Computed values

GaAl₄Sb₂As₃ (space group R3m)
functional: DFT (r2SCAN)
calculated density: 4.222 g cm⁻³
nearest-neighbor distance averaged over all atoms: 2.509 angstrom
length of lattice vector a: 4.156 angstrom
c-axis lattice parameter: 50.95 angstrom
Sb-site bond length averaged over the 4 nearest neighbours: 2.613 angstrom